Calculated properties

According to GGA-PBEsol, rubidium chromium vanadium chloride (RbCrVCl6) (space group No. 149) has an electron effective mass of 3.26 m_0.